Calculated properties

- Cr2InC (space group R3m, #160): MACE-MPA-0 (machine-learned potential) formation enthalpy 0.03 eV per atom